Crystal  Space group  Case  Functional  Result
Cs₃CdBr₅  I4/mcm  neutral cesium vacancy defect (10-fold site), 36-atom supercell  r2SCAN+D4  total magnetization of the cell 1 Bohr magnetons; max. atomic spin moment m_s 0.194 Bohr magnetons
W₂Mo₂S₇Te  Pm  -  rVV10  calculated largest eigenvalue gap in the neighborhood of the Fermi level 0.661 eV; calculated highest occupied to lowest unoccupied eigenvalue gap 0.661 eV
ScIrCoSn  F-43m  (110) surface, 6.7 Å film  GGA-PBEsol  net magnetization 0.02 Bohr magnetons per atom
Fe6Co3Pt4Ni3  Cmmm  Ag substituting for Co (next to 8 Fe and 4 Pt), 1 in 6  GGA-PBEsol  density of states within about 0.4 eV of the Fermi energy 0.845 states/eV per atom; degree of spin polarisation around E_F -40.19 %; total magnetization of the cell 49.05 Bohr magnetons; max. atomic spin moment m_s 2.891 Bohr magnetons
Au₈Ag₃  C2/m  -  GGA-PBEsol  formation energy -0.04 eV per atom
Pb₃CdSnTe₅  Cm  lead-site silver (site 2 of 3), substituted fraction x = 1/9  r²SCAN  substitutional energy 1.27 eV
BaVF₆  R3̄m  -  r²SCAN  max. atomic spin moment m_s 0.840 Bohr magnetons
ScAuZnIn  F-43m  (110) surface, 4.7 Å film  GGA-PBEsol  specific surface energy 1.04 J m-2